Simulation summary

Within DFT-LDA, Sn3Bi6Te11Se (Cm, #8) (remark: doubtful: it includes the strain energy of another functional's geometry) is found to have an E_f of -0.24 eV per atom.
Within DFT (PBEsol), ZrSi4C5 (R3m, #160) is found to have an E_f of -0.11 eV per atom.
Within PET-MAD-S 1.6+D3(BJ) (machine-learned potential), ScBiSb2S3Te3 (Pm) is found to have an E_f of -0.65 eV per atom.
Within PET-OMat-S+D3(BJ) (machine-learned potential), Mg2CdZnTe4 (C2, #5) is found to have an E_f of -0.58 eV per atom.
Within DFT (r2SCAN), Nb5Ga6 (Cmmm, #65) is found to have an E_f of -0.31 eV per atom.
Within DFT (r2SCAN), Zr8In4GaSn3 (I4/mmm) is found to have an E_f of -0.45 eV per atom.
V6Ga2C (I4/mmm, #139) was studied in DFT-LDA (remark: doubtful: it includes the strain energy of another functional's geometry), where its E_f equals -0.29 eV per atom.
CaMgCd2Al2 (P-3m1, #164) was studied in DFT (r2SCAN), where its E_f equals -0.15 eV per atom.
Within r²SCAN+D3(BJ), vacancy-ordered double perovskite K2SnI6 (Fm-3m, #225) (remark: doubtful: it includes the strain energy of another functional's geometry) is found to have an E_f of -1.21 eV per atom.
Within hybrid DFT (HSE06), Cd2AlBiO6 (R3, #146) is found to have an E_f of -1.46 eV per atom.
Within hybrid DFT (HSE06), Rb4AuI2Cl (Imma, #74) is found to have an E_f of -1.40 eV per atom.
Mg4RuZn3 (P4/mmm, #123) was studied in DFT (r2SCAN), where its E_f equals -0.05 eV per atom.
Ca4GeTeSe4 (I4/m) was studied in DFT (r2SCAN), where its E_f equals -1.78 eV per atom.
Within hybrid DFT (HSE06), Mg5Ir6Al (Immm, #71) is found to have an E_f of -0.51 eV per atom.
BaGaP2O8 (C2/m) was studied in LAK (remark: doubtful: it includes the strain energy of another functional's geometry), where its E_f equals -2.55 eV per atom.
AuZn2Ag (P4/mmm, #123) was studied in PBEsol+D3(BJ), where its E_f equals -0.17 eV per atom.